Simulation summary

HSE06 hybrid DFT predicts that a (102)-oriented Sr2RhF7 surface in P21/c, #14 (terminated by 4 F, with F beneath, from the bulk band edges) has an ionization potential of 8.22 eV.
r2SCAN with HSE06 band edges predicts that the H_i defect in Ba5V3O12F in P63/m, #176 (in the growth environment that most promotes this defect) has a formation energy with Fermi level at valence band top (charge +1) of -1.92 eV and a formation energy with Fermi level at valence band top (charge -1) of 5.48 eV.
HSE06 hybrid DFT gives NaPuBr4 in C2/m a calculated layer band gap of 3.47 eV.
r2SCAN with HSE06 band edges predicts that the La_Ca defect in CaSc2O4 in Cmcm, #63 (remark: further charges may be stable) has a unpaired electrons (charge +1) of 0.00 and a unpaired electrons (charge 0) of 1.
r2SCAN with HSE06 band edges gives the Mg_i defect in forsterite (Mg2SiO4) in Pnma, #62 (remark: further charges may be stable) a unpaired electrons (charge +2) of 0.00, a unpaired electrons (charge +1) of 1 and a unpaired electrons (charge 0) of 0.00.
r2SCAN+rVV10 with HSE06 band edges predicts that As on Se's site in NaSmSe2 in R-3m (remark: 4f levels left out) has a transition level above valence band (0/-1) of 1.05 eV and a transition level below conduction band (0/-1) of 1.49 eV.
r2SCAN meta-GGA predicts that a (11-1)-oriented AgInP2O7 surface in P21/c, #14 (terminated by 2 O (out of 5 O), with O (out of PO2), P, Ag, Ag, O, PO (out of PO2), 3 O (out of 5 O) and O beneath) has a filled surface states above valence top of 1.25 eV and a tensile surface stress averaged over directions of 0.9 N/m.
r2SCAN with HSE06 band edges gives Cu on Zn's site in ZnCN2 in I-42d a zero phonon line (electron capture at charge 0) of 2.68 eV, a relaxation energy (electron capture at charge 0) of 0.45 eV, a mean phonon energy (electron capture at charge 0) of 100 meV, a lower bound on the Huang Rhys factor (electron capture at charge 0) of 4.6, a classical barrier to nonradiative capture (electron capture at charge 0) of 2.73 eV and an emission peak if radiative (electron capture at charge 0) of 2.23 eV.
r2SCAN with HSE06 band edges predicts that the Va_Ba defect in Ba3P6O6N8 in P-3, #147 (1a position with (x, y, z) = (0, 0, 0)) (remark: further charges may be stable) has a transition level above valence band (-1/-2) of 0.96 eV and a transition level below conduction band (-1/-2) of 5.06 eV.
r2SCAN+rVV10 gives a (111)-oriented C9H9ClCuN5 surface in P-1, #2 (H-terminated, with CHCl beneath, from the bulk band edges) an electron affinity of 3.25 eV.
r2SCAN meta-GGA predicts that a single copper impurity atom in filled β-Mn-type Mo3Pd2N (remark: it replaces Pd) has a heat of solution at saturation of -0.08 eV and a change of volume of -2.5 Å³ per solute atom.
r2SCAN meta-GGA predicts that the Sc_Hf–Va_O complex in monoclinic HfO2 has a binding energy (positive if they attract) (Sc_Hf(-1) + v_O(+2) → Sc_Hf–v_O(+1)) of 0.88 eV, a binding energy (positive if they attract) (Sc_Hf(-1) + v_O(+1) → Sc_Hf–v_O(0)) of 0.50 eV, a binding energy (positive if they attract) (Sc_Hf(-1) + v_O(0) → Sc_Hf–v_O(-1)) of 0.01 eV and a binding energy (positive if they attract) (Sc_Hf(-1) + v_O(-1) → Sc_Hf–v_O(-2)) of -0.22 eV.